Simulation summary

| Crystal | Space group | Functional | Remark | Magnetization M [Bohr magnetons per atom] |
|---|---|---|---|---|
| MgAs2 | I4_122 | r²SCAN+rVV10 | - | 0.0 |
| BaNb3O6 | P6_3/mcm | r²SCAN | - | 0.0 |
| BaCaLa6Sc4Mg4Ge8H6 | P4mm | r²SCAN | - | 0.0 |
| Zr8Rh7Bi8 | F-43m | r²SCAN | - | 0.0 |
| NaCu3Sn2O6 | C2/m | r²SCAN | - | 0.0 |
| BaBeO2 | Cmce | HSEsol | - | 0.0 |
| Y4Zr5W2C8 | C2/m | r²SCAN | - | 0.0 |
| BaSrYAlO5 | Ima2 | PBE0 | - | 0.0 |
| K6PdPt(HSO3)2(SO3)2Cl4 | P1 | r²SCAN | - | 0.0 |
| Mg2As2O7 | P2_1/c | LDA | - | 0.0 |
| LiTi3O2 | P63/mmc | r²SCAN | the magnetic order is undecided | 0.1 |
| Ca6HfO8 | Fm-3m | HSE | - | 0.0 |
| Sr4Ga6O13 | I-43m | HSE | - | 0.0 |
| Al7Cr3Te14 | P-3 | r²SCAN+rVV10 | the magnetic order is undecided | 0.5 |
| Co2Pt3Ga | Cmmm | r²SCAN | the magnetic order is undecided | 0.8 |
| Ba4TiBi4 | P4_2/nmc | r²SCAN+rVV10 | - | 0.0 |